Calculated properties

Within LC-ωPBE-D3(BJ)/SMD//B3LYP-D4, aqueous-phase Si–O bond scission via O-attack of NH2OH on the SiO2 model cluster SiF3-OSi(OH)3 (extra explicit waters: 3, etchant: 1 M, mechanism: associative) (remark: this method missed its lab check; the change with temperature is unreliable; a lower path may exist) is found to have a log10(k_Eyring/s⁻¹) per bond at 80 °C with 1 mol/L etchant of 6.5.
Within LC-ωPBE-D3(BJ)/SMD//B3LYP-D4, Si–Si bond rupture in aqueous medium with NH2O⁻ as the etching species (silicon represented by the cluster SiH(SiH3)2–SiH3) (extra explicit waters: 3, etchant: 1 M, mechanism: associative) (remark: this method missed its lab check; the change with temperature is unreliable) is found to have a log10(k_Eyring/s⁻¹) per bond at 80 °C with 1 mol/L etchant of -1.1.
water attack facilitated by H3PO4(aq) on the SiN_x model cluster Si(NH2)3-NH2 with rupture of the Si–N bond (extra explicit waters: 3, etchant: 1 M, mechanism: associative) was studied in ωB97M-V/C-PCM//B3LYP-D4 (remark: this method missed its lab check; the change with temperature is unreliable; ωB97M-V's Si-N barriers are far below those from measured etch rates), where its log10(k_Eyring/s⁻¹) per bond at 80 °C with 1 mol/L etchant equals 4.9 and its log10(k_Eyring/s⁻¹) per bond at 160 °C with 1 mol/L etchant equals 4.9.
the silicon nitride wet-etch step in which aqueous HF with HCl breaks the Si-N bond of the model cluster Si(OH)3-N(SiH3)2 (microsolvated by 3 additional H2O, c(preassociated etchant) = 1 mol/L, associative path) was studied in ωB97M-V/C-PCM//B3LYP-D4 (remark: this method missed its lab check; the change with temperature is unreliable; ωB97M-V's Si-N barriers are far below those from measured etch rates), where its log10 k (Eyring, per bond, k in s⁻¹, 80 °C, 1 M preassociated etchant) equals 4.4.
the aqueous cleavage of the Si-N bond of Si(OH)3-NH2 (a cluster model of silicon nitride) by acetic acid (extra explicit waters: 3, etchant: 1 M, mechanism: associative) was studied in ωB97M-V/C-PCM//B3LYP-D4 (remark: this method missed its lab check; the change with temperature is unreliable; ωB97M-V's Si-N barriers are far below those from measured etch rates), where its log10(k_Eyring/s⁻¹) per bond at 80 °C with 1 mol/L etchant equals 8.4.
Ge–O scission by HF(aq) + H3O⁺(aq) in the Ge(OH)3-OSiH3 cluster representing the oxide of SiGe (microsolvated by 3 additional H2O, c(preassociated etchant) = 1 mol/L, associative path) was studied in PBE0-D3(BJ)/SMD//B3LYP-D4 (remark: this method missed its lab check; the change with temperature is unreliable), where its log10 k (Eyring, per bond, k in s⁻¹, 80 °C, 1 M preassociated etchant) equals 5.0.
Ge-H bond oxidation by aqueous HO2⁻ (SiGe cluster model Ge(GeH3)2(SiH3)-H) (etchant conc. 1 M, single-step oxidation, 3 added explicit H₂O) was studied in LC-ωPBE-D3(BJ)/SMD//B3LYP-D4 (remark: this method missed its lab check; the change with temperature is unreliable; B3LYP-D4 and ωB97M-V disagree, so the saddle may be misplaced; ωB97M-V's barriers for Ge and SiGe are far above those from measured etch rates), where its log10(k_Eyring/s⁻¹) per bond at 80 °C with 1 mol/L etchant equals -10.6.
Within DLPNO-CCSD(T)/CBS//B3LYP-D4 plus ωB97M-V/SMD solvation, Si–O bond hydrolysis of the low-k SiCOH model cluster Si(CH3)2F-OSiH3 in liquid water (3 additional explicit water molecules, pure water, associative mechanism) (remark: this method missed its lab check; the change with temperature is unreliable; a lower path may exist) is found to have a log10 of the per-bond transition state theory rate in s⁻¹ at 80 °C in pure H2O of -6.6 and a log10 of the per-bond transition state theory rate in s⁻¹ at 160 °C in pure H2O of -4.7.
the reaction of the F⁻ anion with the silicon nitride model compound Si(OH)3-NHSiH3 to break the Si–N bond under aqueous conditions (no further explicit waters, etchant at 1 mol/L, associative path) was studied in ωB97M-V/C-PCM//B3LYP-D4 (remark: this method missed its lab check; the change with temperature is unreliable; with so few waters the separated reactants lie too high, so the etchant seems too reactive; ωB97M-V's Si-N barriers are far below those from measured etch rates), where its log10(k_Eyring/s⁻¹) per bond at 80 °C with 1 mol/L etchant equals 2.2.
the cleavage of the B–O bond of [B(OH)F2-OSiH3]⁻ (a cluster model for borosilicate glass) by OH⁻ in water (3 extra explicit H2O, [etchant] = 1 M, dissociative mechanism) was studied in ωB97M-V/C-PCM//B3LYP-D4 (remark: this method missed its lab check; the change with temperature is unreliable; continuum solvation is poor at so high a charge), where its log10(k_Eyring/s⁻¹) per bond at 80 °C with 1 mol/L etchant equals -2.8.
Within ωB97M-V/C-PCM//B3LYP-D4, the aqueous cleavage of the Ge-H bond of GeH(SiH3)F-H (a cluster model of SiGe) by water (3 further explicit waters, in pure water, associative path) (remark: this method missed its lab check; the change with temperature is unreliable; ωB97M-V's barriers for Ge and SiGe are far above those from measured etch rates) is found to have a log10 of the per-bond transition state theory rate in s⁻¹ at 80 °C in pure H2O of -9.5 and a log10 of the per-bond transition state theory rate in s⁻¹ at 160 °C in pure H2O of -6.9.
the aqueous cleavage of the Ge-H bond of GeH(GeH3)2-H (a cluster model of germanium) by two HF (3 further explicit waters, etchant at 1 mol/L, its parts already together, direct path with no adduct) was studied in r²SCAN-D4/SMD//B3LYP-D4 (remark: this method missed its lab check; the change with temperature is unreliable; ωB97M-V's barriers for Ge and SiGe are far above those from measured etch rates), where its log10 k (Eyring, per bond, k in s⁻¹, 80 °C, 1 M preassociated etchant) equals -7.1.